DFT results

RS-DDH run on rubidium sodium manganese oxide Rb2NaMnO4 [P21/m] finished: theoretical maximum gap around the Fermi energy = 5.073 eV, theoretical HOMO-LUMO energy gap ΔE_HL = 5.073 eV, largest local magnetic moment (spin contribution) = 1.654 Bohr magnetons
GAM run on intermetallic Hf2AgCu [P4mm], (110) slab, d_slab = 11.7 Å (remark: doubtful: it includes the strain energy of another functional's geometry) finished: γ_surf = 1.94 J/m2
MACE-MPA-0 (machine-learned potential) run on Ca2ZrSnN4 [P2/m] finished: bulk modulus = 149 GPa
HISS run on intermetallic Nb6NiCu [I4/mmm], (100) slab, d_slab = 9.3 Å (remark: doubtful: it includes the strain energy of another functional's geometry) finished: γ_surf = 2.36 J/m2
BEEF-vdW run on Fr2RbNbTe4 [I-42m] (remark: doubtful: it includes the strain energy of another functional's geometry) finished: E_f = -0.81 eV/atom
HSE run on Au2Cu2Sn3Bi [P3m1], (11-20) surface, 4.3 Å film finished: work function = 4.45 eV
HSE run on platinum nickel antimonide PtNi12Sb3 [P4/mmm], Co_Ni (site 5 of 5), 8.33% Co-doped (remark: doubtful: the cells may be in different spin or electronic states, so their differences needn't come from the stated change) finished: mean density of states in a window of roughly ±0.4 eV centred on E_F = 0.329 states/eV per atom
PBEsol+DMFT run on hafnium niobium titanium oxide HfNbTi2O8 [C222] finished: maximum long-time d-shell magnetic moment in the paramagnetic phase = 0.190 Bohr magnetons, maximum instantaneous local moment of a d shell = 1.179 Bohr magnetons